First-principles data

HSE06 gives a (010) slab of barium manganese fluoride (BaMnF4) [Cmc21, No. 36] (top layer F, then F and Ba, from the bulk band edges) an electron affinity of 1.2 eV.
HSE06 gives a (11-1)-oriented B2Mg3O8Pt surface [C2/m, No. 12] (top layer O, then 2 O, from the bulk band edges) an electron affinity of 3.6 eV.
r2SCAN+U gives a (001)-oriented CsF4Mn surface [P4/n, No. 85] (top layer half a plane of Cs, then Cs, from the bulk band edges) an electron affinity of 2.9 eV.
r2SCAN predicts that the (100) surface of YSe2 [P21/c] (ending in Se over Y, from the bulk band edges) has an electron affinity of 5.0 eV.
r2SCAN predicts that a (10-11)-oriented La5O13Si3 surface [P63/m, No. 176] (top layer half a plane of O, then La, O, half a plane of O and LaSiO, from the bulk band edges) has an electron affinity of 2.7 eV.
r2SCAN predicts that a (010)-oriented Hf3N2O3 surface [Cm, No. 8] (top layer Hf3N2O3, then Hf3N2O3, from the bulk band edges) has an electron affinity of 1.9 eV.
HSE06 predicts that a (001)-oriented ordered BeTe0.6Se0.4 surface [I-4m2, No. 119] (top layer half a plane of Be, then Se, Be and Te, from the bulk band edges) has an electron affinity of 3.0 eV.
HSE06 gives the (101) surface of Ti3Ni4Sb4 [I-42m] (ending in half a plane of Sb over Ni, from the bulk band edges) an electron affinity of 3.9 eV.
r2SCAN predicts that a (101)-oriented BGaO4Pb surface [Pnma, No. 62] (top layer O, then B, Pb, 2 O, Pb and O, from the bulk band edges) has an electron affinity of 3.3 eV.
HSE06 gives a (001) slab of potassium persulfate (K2S2O8) [P-1, No. 2] (top layer O, then O and K, from the bulk band edges) an electron affinity of 1.9 eV.
r2SCAN gives the (311) surface of Sm2SCl4 [C2/c] (ending in 2 Cl over SCl, from the bulk band edges) (remark: 4f levels left out) an electron affinity of 3.6 eV.
HSE06 predicts that a (100)-oriented Gd2GeO5 surface [Pnma, No. 62] (top layer Ge, then O, half a plane of O, half a plane of O and Gd, from the bulk band edges) has an electron affinity of 1.7 eV.
r2SCAN+U gives a (011)-oriented CrF7Na2Ni surface [Imma, No. 74] (top layer F (out of 3 F), then F, from the bulk band edges) an electron affinity of 4.0 eV.
HSE06 gives a (10-1)-oriented GeO6S2 surface [P21/c, No. 14] (top layer O, then O and O, from the bulk band edges) an electron affinity of 4.2 eV.
HSE06 gives a (11-23)-oriented B4O12Sc3Y surface [R32, No. 155] (top layer O, then half a plane of B, Y, O (out of 3 O), O, O, half a plane of Sc, B, O, 2 O, half a plane of O and Sc, from the bulk band edges) an electron affinity of 1.4 eV.
r2SCAN+rVV10 predicts that the (011) surface of Rb2C6O4Br2·2H2O [P21/c] (ending in H over Rb, from the bulk band edges) has an electron affinity of 3.0 eV.
r2SCAN+rVV10 gives a (0001) slab of erniggliite (As2S6SnTl2) (top layer Tl, then 3 S, from the bulk band edges) an electron affinity of 4.0 eV.
HSE06 gives a (10-10)-oriented B12H18N2Na2 surface [P-3m1, No. 164] (top layer H, then H and NaN, from the bulk band edges) an electron affinity of 0.9 eV.
r2SCAN gives a (100)-oriented BBa2N3Sr surface [P4/mmm, No. 123] (top layer half a plane of Ba2N, then SrBN2, from the bulk band edges) (remark: The ionisation energy lies outside the usual range, so it may be wrong) an electron affinity of 0.2 eV.
HSE06 gives the (100) surface of SrMn2(PO4)2 [P-1] (ending in SrMn over O, O, O, O and MnPO3, from the bulk band edges) an electron affinity of 1.7 eV.
r2SCAN gives a (10-11)-oriented MgO3Pd surface [R3c, No. 161] (top layer O, then Mg, O and Pd, from the bulk band edges) an electron affinity of 5.2 eV.
HSE06 gives a (103)-oriented BiInS3 surface [Pnma, No. 62] (top layer S, then 3 S, from the bulk band edges) an electron affinity of 4.7 eV.
r2SCAN+rVV10 predicts that a (10-1)-oriented P2RbS7V surface [C2, No. 5] (top layer P, then S, from the bulk band edges) has an electron affinity of 4.7 eV.
r2SCAN predicts that a (001)-oriented Er2S4Sr surface [Pnma, No. 62] (top layer S, then S and Sr, from the bulk band edges) (remark: 4f levels left out) has an electron affinity of 3.8 eV.